| Crystal | Case | Functional | Remark | Result |
|---|---|---|---|---|
| 4H-silicon carbide | nitrogen-on-carbon substitution complexed with an oxygen-on-carbon substitution, 4H polytype, charge -1, on the C site with 4 Si at 1.89 Å and the C site with 4 Si at 1.88 to 1.90 Å, atom: Si with 1 O at 1.64 Å, 2 C at 1.87 to 1.89 Å and 2 Si at 2.34 to 2.64 Å, 1.6 Å from the defect | PBEsol ΔSCF on r2SCAN geometries | such values missed their lab check; the frozen core may make Si's shifts 10 to 20% too large | ΔEB(Si 2p) relative to the same site in the perfect lattice -0.76 eV; Si 2p XPS chemical shift vs. the mean of all silicon sites in the defect-free crystal -0.78 eV |
| the reaction (CH3)3CNH2* → CH3C(CH2)(CH3)NH2* + H* on Ir(111) precovered with 1.9 hfac per nm² | 1.61 nm² cell, hfac: hexafluoroacetylacetonate | harmonic transition-state theory on optB88-vdW//rev-vdW-DF2 | the same calculation in rev-vdW-DF2 missed its lab check on clean surfaces' barriers; any barrier to entering the layer is left out; may be too fast, as any rise to the separated fragments isn't counted | log₁₀ of the reaction probability per gas-surface collision at 300 °C, without blocking by the layer 0.0 |